Crystal	Symmetry	Theory	Shear modulus [GPa]	Elastic modulus [GPa]
Ni3CuBe4	Im-3m	r²SCAN	82	214
Ca3AlO	Pm-3m	GGA-PBEsol	22	58
NH4In4IBr4	P2_1/m	r2SCAN+rVV10	7	19
Sc4Hf2Tc3Al3	P4/mmm	r²SCAN	56	143
elpasolite K2NaFeF6	-	r²SCAN	29	74
Sc2AsSe	R-3m	r²SCAN	59	144
Ta7Ru5	P-3m1	r²SCAN	31	88
AgThNSe	P4/nmm	r²SCAN	42	108